Computed values

Au2CuZn4 in R-3m; rev-vdW-DF2; density of electronic states g(E) within roughly 0.2 eV on either side of the Fermi level: 0.279 states/eV per atom
TaNb3 in Cmcm; HISS; density of electronic states g(E) within roughly 0.2 eV on either side of the Fermi level: 1.034 states/eV per atom
Hf2ZnCu in P4/mmm; LAK; density of electronic states g(E) within roughly 0.2 eV on either side of the Fermi level: 1.017 states/eV per atom; ⟨v<sub>F</sub>⟩: 2.375 10⁵ m/s
BaWAs<sub>3</sub> in C2/m, no. 12; DFT (r2SCAN); density of electronic states g(E) within roughly 0.2 eV on either side of the Fermi level: 0.359 states/eV per atom
Ru<sub>3</sub>Ir in P-6m2, no. 187; DFT-LDA; density of electronic states g(E) within roughly 0.2 eV on either side of the Fermi level: 0.731 states/eV per atom; ⟨v<sub>F</sub>⟩: 6.305 10⁵ m/s; relative total energy (P63/mmc phase taken as zero): 24.58 meV atom⁻¹
VMoS<sub>4</sub> in Pm, no. 6, on the lattice of ZrMoS4; HSE06+D3(BJ); density of electronic states g(E) within roughly 0.2 eV on either side of the Fermi level: 0.256 states/eV per atom
TiPdAu in I4mm, no. 107, -0.5% biaxial strain in the (110) plane; MS0; density of electronic states g(E) within roughly 0.2 eV on either side of the Fermi level: 0.399 states/eV per atom; ⟨v<sub>F</sub>⟩: 4.440 10⁵ m/s; strain energy: 1.077 meV atom⁻¹; average in-plane stress (tensile positive): -2.127 GPa
CsAg5Bi2 in P3m1; TASK; density of electronic states g(E) within roughly 0.2 eV on either side of the Fermi level: 0.296 states/eV per atom
NbVCu<sub>8</sub> in Cmmm, no. 65; WC; density of electronic states g(E) within roughly 0.2 eV on either side of the Fermi level: 0.564 states/eV per atom
Zr<sub>3</sub>TiN<sub>2</sub> in Amm2, no. 38; MS-PBEl; density of electronic states g(E) within roughly 0.2 eV on either side of the Fermi level: 0.488 states/eV per atom
Cd<sub>4</sub>SnTe<sub>5</sub> in Immm, no. 71; hybrid DFT (HSE06); density of electronic states g(E) within roughly 0.2 eV on either side of the Fermi level: 0.139 states/eV per atom
rutile-type TaO<sub>2</sub>; LDA+U; density of electronic states g(E) within roughly 0.2 eV on either side of the Fermi level: 0.414 states/eV per atom